[r²SCAN ΔSCF on r²SCAN+rVV10 geometries] (101)-oriented α-cristobalite SiO₂ with a single-silanol surface concentration of 4.9 × 10¹⁴ cm⁻², W atom (in C10H24N3W; bonded to 3 N, and to O of the surface) of the adsorbed product of the step O-H* + W(NtBu)2(NMe2)2 → O-W(NtBu)2(NMe2)* + HNMe2, coverage 0.61 per nm² (remark: not checked against measurements; the product may have lower forms; less sure for a transition metal in a compound): core-level W 4f7/2 binding-energy shift (relative to W bonded to 4 N in gaseous W(NtBu)2(NMe2)2) = 0.90 eV, initial-state part of the W 4f7/2 shift (relative to W bonded to 4 N in gaseous W(NtBu)2(NMe2)2) = 1.35 eV, final-state (screening) part of the W 4f7/2 shift (relative to W bonded to 4 N in gaseous W(NtBu)2(NMe2)2) = -0.45 eV
[r2SCAN] monoclinic InGaZnO₄ (IGZO) (P2/m), N_O-V_In associate, Ga and Zn ordered in rows, charge +4, C1 symmetry, local vibrational mode: the 3rd highest of 5, mainly a stretch of O-N (remark: its lab check passed, but had no case like this; the structure may be metastable in r2SCAN): ν_harm = 1027 cm^-1, ν̃_harm (¹⁴N → ¹⁵N at the defect's N) = 1021 cm^-1
[harmonic transition-state theory on optB88-vdW//rev-vdW-DF2] the reaction Ru(tmm)(CO)2* → Ru(CO)2* + tmm* on Ru(0001), tmm: trimethylenemethane (remark: the same calculation in rev-vdW-DF2 missed its lab check on barriers; the saddle has no imaginary mode on a rigid slab): log10 k_fwd (s⁻¹) at 200 °C = 6.4, log10 k_fwd (s⁻¹) at 300 °C = 7.5, log10 k_fwd (s⁻¹) at 400 °C = 8.3, log10 of the reverse rate constant in s⁻¹ at 300 °C, per site at unit coverages = 4.9